First-principles data

## β-stannous fluoride (001) surface, 8.2 Å film
DFT (PBEsol) results
surface formation energy: 0.1 J/m²

## In3PAsSb (space group Imm2), (010) surface, 4.4 Å film
DFT (PBEsol) results
surface formation energy: 0.4 J/m²

## NbAs (niobium arsenide) (space group I41md), (100) slab, 6.9 Å film
rev-vdW-DF2 results
remark: doubtful: it includes the strain energy of another functional's geometry
surface formation energy: 2.4 J/m²

## BeTe (beryllium telluride) (space group F-43m), (110) slab, 13.9 Å film
r²SCAN+D4 results
surface formation energy: 0.6 J/m²

## In (indium) (space group I4/mmm), (100) slab, 6.7 Å film
DFT (PBEsol) results
surface formation energy: 0.5 J/m²
expt.: In (I4/mmm): mean surface energy 0.674 J/m² (high temperature, near melting point)

## Ag3In (100) surface (space group C2/m), 10.1 Å film
PET-OMat-S (machine-learned potential) results
surface formation energy: 0.6 J/m²

## MoTa2W2 (010) surface (space group Cm), 4.5 Å film
r²SCAN+rVV10 results
remark: doubtful: it includes the strain energy of another functional's geometry
surface formation energy: 3.4 J/m²

## Sn3Se2Te (space group P-3m1), (11-20) surface, 8.7 Å film
r2SCAN meta-GGA results
surface formation energy: 0.2 J/m²